Computed values

| Crystal | System | Functional | Remark | log10 of the net rate per site in s⁻¹ at 150 °C, ignoring competing reactions | log10 of the net rate per site in s⁻¹ at 250 °C, ignoring competing reactions | log10 of the net rate per site in s⁻¹ at 350 °C, ignoring competing reactions |
|---|---|---|---|---|---|---|
| amorphous SiO2 with 4.1 OH per nm² | reaction O-H* + RuO4 → O-RuO3(OH)* at a full inhibitor layer of benzotriazole (bound by benzotriazole + OH* → C6H4N3* + H2O; 2.1 per nm²), 1.45 nm² cell, gas at 10 Pa | transition-state theory on HSE06-D3(BJ)//r²SCAN+rVV10 | not checked against measurements; its electronic state is in doubt; one patch of a glass that a learned potential made; the product can fall back, so it assumes a further step that takes 1 s; the slab has a lower form; with estimated vibrations | -23.7 | -21.5 | -20.0 |